Computed values

Zn7MgSe8 in F-43m, Ti on the Zn site, chemically ordered alloy, 4b site, 4 Se neighbors, mean bond length 2.47 Å by r²SCAN → Bader charge of the Ti atom in charge state +2 1.73 e, Bader charge of the Ti atom in charge state +1 1.61 e, Bader charge of the Ti atom in charge state 0 1.35 e